Simulation summary

formula  space group  system  theory  remark  result
4H-SiC  P63mc  Ti_Si-C_i associate, 4H polytype, charge +2, Cs symmetry  HSE06 at r2SCAN's lattice  -  C-C bond distance at the defect site 1.266 Å
dehydrated a-SiO2 surface carrying free OH groups (1.4 per nm²) alongside strained, exposed Si atoms  -  C atom (bonded to 2 C and S) of intact adsorbed PhSH, coverage 0.69 per nm²  r2SCAN+rVV10  one small patch, and a learned potential made the glass; the surface is metastable, as it has a lower form  carbon–carbon bond length 1.39 Å; bond distance R(C–S) 1.79 Å; vertical distance above the highest heavy atom of the adsorbate-free surface 0.4 Å